Calculated properties

## YbAg₂P₂ in P-3m1, no. 164, on the lattice of YbZn2P2
LDA results
density of states within about 0.2 eV of the Fermi level: 0.709 states/eV per atom

## Cr₆InSi in Pm-3, no. 200, +2% biaxial strain in the (001) plane, other dimensions held
LDA results
density of states within about 0.2 eV of the Fermi level: 0.719 states/eV per atom

## Hf2TiSi2 in C2/m
SOGGA11 results
density of states within about 0.2 eV of the Fermi level: 0.649 states/eV per atom

## PbNiO3 in Pm-3m
r2SCAN+rVV10 results
density of states within about 0.2 eV of the Fermi level: 0.613 states/eV per atom